First-principles data

## triclinic C₂₀H₄₀N₄P₂ (space group P-1, triclinic)
r2SCAN+rVV10 results
electron effective mass along an axis tilted 21 degrees from [1−11]: 2.7 m_0
electron effective mass along an axis tilted 32 degrees from [10−1]: 6.1 m_0
electron effective mass along an axis tilted 4 degrees from [111]: 10 m_0

## orthorhombic NH₄FrF₂ (space group Pnma, orthorhombic)
r2SCAN results
electron effective mass along the a axis: 0.43 m_0
electron effective mass along the c axis: 0.45 m_0
me*[010]: 0.48 m_0

## Ca3Fe2TiO8 (space group P21)
r2SCAN+U results
me*[010]: 2.3 m_0

## Ca3BiP (space group P4/mbm)
r2SCAN+rVV10 results
effective mass of conduction electrons within the a–b plane: 0.38 m_0
electron effective mass along the c axis: 0.14 m_0

## monoclinic Hg₃Te₂I₂ (space group C2/c, monoclinic)
r2SCAN+rVV10 results
electron effective mass along an axis tilted 2 degrees from [101]: 0.14 m_0
me*[010]: 0.57 m_0
electron effective mass along an axis tilted 3 degrees from [10−1]: 0.78 m_0

## monoclinic CoMnAsO₆ (space group C2/c, monoclinic)
r2SCAN+U results
me* at 13° from c: 2.6 m_0
electron effective mass m* along a direction tilted 13° from the reciprocal axis a*: 16 m_0

## Ba3Te4O11 (space group P-1)
r2SCAN results
electron effective mass along an axis tilted 13 degrees from [111]: 2.0 m_0
electron effective mass along an axis tilted 20 degrees from [1−10]: 2.2 m_0
electron effective mass along an axis tilted 11 degrees from [01−1]: 7.7 m_0

## monoclinic KZnMnBr₅ (space group C2/c, monoclinic)
r2SCAN+U+rVV10 results
electron effective mass at 2° from the normal to the ab plane: 0.36 m_0
me*[010]: 0.39 m_0
electron m* at 2° relative to the a axis: 0.48 m_0

## rhombohedral K₃Dy₃US₈ (space group R-3m, rhombohedral)
r2SCAN+rVV10 results
effective mass of conduction electrons within the a–b plane: 7.2 m_0

## monoclinic C₁₅H₁₃F (space group Cc, monoclinic)
r2SCAN+rVV10 results
me*[010]: 2.1 m_0
effective mass of electrons normal to the (100) plane: 2.2 m_0
electron effective mass along the c axis: 5.9 m_0

## orthorhombic ordered Rb₀.₅Li₀.₅LaO₂ (space group Cmcm, orthorhombic)
r2SCAN results
electron effective mass along the a axis: 0.64 m_0
me*[010]: 1.1 m_0
electron effective mass along the c axis: 1.9 m_0

## monoclinic C₈H₁₀BaN₂O₇ (space group C2/c, monoclinic)
r2SCAN+rVV10 results
me*[010]: 0.79 m_0
electron effective mass along the a axis: 3.6 m_0

## orthorhombic AgScSnSeS₂ (space group Cmcm, orthorhombic)
r2SCAN results
me*[010]: 0.38 m_0
electron effective mass along the a axis: 0.52 m_0
electron effective mass along the c axis: 0.87 m_0

## Na3Ga3GeO8 (space group R-3m)
r2SCAN results
effective mass of conduction electrons within the a–b plane: 0.32 m_0
electron effective mass along the c axis: 0.45 m_0

## rhombohedral SrAg₂PbBr₆ (space group R-3, rhombohedral)
r2SCAN+rVV10 results
effective mass of conduction electrons within the a–b plane: 0.54 m_0
electron effective mass along the c axis: 2.3 m_0

## Ca3SnSe4 (space group P4/mmm)
r2SCAN+rVV10 results
effective mass of conduction electrons within the a–b plane: 0.093 m_0
electron effective mass along the c axis: 5.0 m_0

## rhombohedral K₄Tb₃YS₈ (space group R-3m, rhombohedral)
r2SCAN+rVV10 results
effective mass of conduction electrons within the a–b plane: 0.51 m_0
electron effective mass along the c axis: 0.73 m_0

## orthorhombic Sm₃Si₂O₈Cl (space group Pnma, orthorhombic)
r2SCAN results
electron effective mass along the a axis: 0.73 m_0
electron effective mass along the c axis: 0.84 m_0
me*[010]: 6.0 m_0

## trigonal KGaAsH (space group P3m1, trigonal)
r2SCAN results
effective mass of conduction electrons within the a–b plane: 0.083 m_0
electron effective mass along the c axis: 0.48 m_0

## monoclinic Ag₂MnF₆ (space group C2/m, monoclinic)
r2SCAN+U results
electron effective mass along the a axis: 1.4 m_0
me*[010]: 2.7 m_0
electron effective mass perpendicular to the ab plane: 5.4 m_0

## monoclinic BiCdO₂Br (space group P2₁/m, monoclinic)
r2SCAN+rVV10 results
electron effective mass along the a axis: 0.39 m_0
electron effective mass perpendicular to the ab plane: 0.54 m_0
me*[010]: 0.90 m_0

## tetragonal FrRbAu₄P₂ (space group I-4m2, tetragonal)
r2SCAN+rVV10 results
effective mass of conduction electrons within the a–b plane: 0.16 m_0
electron effective mass along the c axis: 7.6 m_0

## monoclinic Cs₂NaInBr₄ (space group P2/m, monoclinic)
r2SCAN+rVV10 results
me*[010]: 0.49 m_0
electron effective mass m* along a direction tilted 8° from the reciprocal axis a*: 0.66 m_0
me* at 8° from c: 1.1 m_0

## As2Te3O11 (space group P-1)
r2SCAN+rVV10 results
electron m* at 17° relative to the a axis: 0.55 m_0
electron effective mass along an axis tilted 23 degrees from [1−10]: 1.4 m_0
electron effective mass at 19° from the normal to the ab plane: 3.3 m_0